First-principles data

- strontium lanthanum silver selenide SrLaAgSe3 (C2/m), +0.75% (010) biaxial strain: HSEsol computed smallest direct gap 1.674 eV